DFT results

## Pb₅S₂SeTe₂ in #12
DFT-HSE06 results
a-axis length: 14.61 angstrom
cell parameter along the b axis: 4.397 angstrom
c: 10.79 angstrom
mass per unit volume: 7.897 g/cm3
average distance from each atom to its closest neighbor: 3.049 angstrom
angle between the a and c axes of the conventional cell: 119.5 deg

## MgCrO3 in R-3, (0001) surface, 9.1 Å film
DFT-r2SCAN results
calculated VBM–CBM gap: 0.00 eV

## rhombohedral perovskite CuLaO₃, barium at the lanthanum position (Ba_La), site fraction 1/8
DFT-HSE06 results
mean density of states in a window of roughly ±0.4 eV centred on E_F: 0.156 states/eV per atom

## Nb₅Se₄(001) in #87, 3.4 Å thick film
DFT-r2SCAN results
mean density of states in a window of roughly ±0.2 eV centred on E_F: 0.637 states/eV per atom

## GaPtSc in #189, tungsten at the scandium position (W_Sc), doped with 16.7% tungsten
DFT-r2SCAN results
mean density of states in a window of roughly ±0.4 eV centred on E_F: 0.457 states/eV per atom

## AlIr₂Zn in #123
WC results
mean density of states in a window of roughly ±0.4 eV centred on E_F: 0.358 states/eV per atom

## PtRu₅(112̄0) in #187, 4.1 Å thick film
DFT-PBEsol results
calculated VBM–CBM gap: 0.00 eV

## Ba₄Br₄Ge in #12, neutral barium vacancy (V_Ba) (next to 5 Br and 1 Ge), cell size N_atoms = 27
TM results
remark: doubtful: the moment doesn't fit the electron count, so bands are partly filled on this k-mesh
calculated largest spacing between adjacent energy levels near the Fermi level: 0.482 eV
calculated energy of the lowest unoccupied state relative to the highest occupied state: 0.000 eV

## TaW in #129
MS0 results
mean density of states in a window of roughly ±0.4 eV centred on E_F: 0.649 states/eV per atom

## Au6CuSn12 in R-3, (10-11) surface, 7.7 Å film
DFT-r2SCAN results
mean density of states in a window of roughly ±0.2 eV centred on E_F: 0.382 states/eV per atom

## Ag₄AuIn(100) in #65, 6.1 Å thick film
DFT-PBEsol results
γ_surf: 1.05 J/m²

## CCuNb₂S₂ in #156, neutral antisite copper on the niobium sublattice (Cu_Nb) (3-fold site), 24 atoms per supercell, pure elements as reference
DFT-PBEsol results
E_f: 3.56 eV

## Ge3C2 in Imm2
DFT-r2SCAN results
mean density of states in a window of roughly ±0.4 eV centred on E_F: 0.053 states/eV per atom

## ClMoO₅PRb in #129
DFT (LDA) results
magnetic moment: 0.11 μB per atom

## PSb₃Zr₅ in #193, neutral antisite antimony on the zirconium sublattice (Sb_Zr) (17-fold site), 36 atoms per supercell, pure elements as reference
mBEEF results
remark: doubtful: it includes the strain energy of another functional's geometry
E_f: 3.59 eV

## Pb3CdS2Se2 in R-3m, (10-10) surface, 3.6 Å film
DFT-PBEsol results
workfunction: 4.33 eV